Simulation summary

When PbHfGe2O8 in No. 10 is calculated with r2SCAN, the hole eff. mass (directional harmonic avg.) is 1.612 m₀.
We ran r2SCAN on Mg5SSe4 in I4/mmm and found that its hole eff. mass (directional harmonic avg.) is 0.434 m₀.
When Cs2SbO3F in No. 107 is calculated with r2SCAN, the hole eff. mass (directional harmonic avg.) is 1.473 m₀.
When In2LiPS2 in No. 119 is calculated with LAK, the hole eff. mass (directional harmonic avg.) is 0.489 m₀.
We ran PBEsol on Zn2SeTe in P3m1 and found that its hole eff. mass (directional harmonic avg.) is 0.222 m₀, its isotropic shear modulus μ (Hill approximation) is 25.23 GPa, its E_VRH is 65.81 GPa, its elastic stiffness constant C11 is 91.37 GPa and its elastic stiffness constant C12 is 41.37 GPa.
We ran PBEsol on AlGe2Sb in No. 122 (remark: doubtful: the gap is so narrow that the bands may be inverted) and found that its hole eff. mass (directional harmonic avg.) is 0.046 m₀.
When TiCd2O4 in No. 12 is calculated with PBEsol (remark: doubtful: two programs disagree under PBEsol), the hole eff. mass (directional harmonic avg.) is 2.746 m₀.
When La2MgO4 in No. 74 is calculated with PBEsol (remark: doubtful), the hole eff. mass (directional harmonic avg.) is 1.431 m₀.
When In3Sc2YS6 in No. 12 is calculated with mTASK, the hole eff. mass (directional harmonic avg.) is 0.318 m₀.
We ran r2SCAN on Zn3Cd2Te5 in No. 119 and found that its hole eff. mass (directional harmonic avg.) is 0.227 m₀.
When CuK2RbSe2 in No. 139 is calculated with PBEsol (remark: doubtful), the hole eff. mass (directional harmonic avg.) is 3.538 m₀.
When BiSbSeTe2 in R-3m is calculated with r2SCAN+rVV10, the hole eff. mass (directional harmonic avg.) is 0.137 m₀.